According to vdW-DF-cx, a neutral Zn-on-Cd antisite (site 1 of 3) in MgCd3Zn2Se6 (P3m1) (48-atom cell, from the pure elements) (remark: doubtful: it includes the strain energy of another functional's geometry) has a defect formation energy of -0.19 eV.